{"formula": "tetragonal perovskite TiBaO3", "case": "(001) biaxial strain, ε∥ = +2%, ε⊥ = 0", "xc": "DFT-PBEsol", "average nearest-neighbour interatomic distance [Å]": 2.105, "minimum first-shell distance around Ti [Å]": 1.838, "distance from Ti to its farthest first-shell neighbor [Å]": 2.199}
{"formula": "Ni2PtFe3", "sg": "C2/m", "case": "(001) plane strained biaxially by +1%", "xc": "DFT-PBE", "mean density of states in a window of roughly ±0.2 eV centred on EF [states/eV per atom]": 0.622, "spin polarisation of the electronic states near the Fermi level [%]": -48.48, "maximum site-projected spin moment [μ_B]": 2.759, "total energy per atom referenced to zero strain [meV/atom]": 1.982, "half-trace of the in-plane stress tensor (compression negative) [GPa]": 2.677}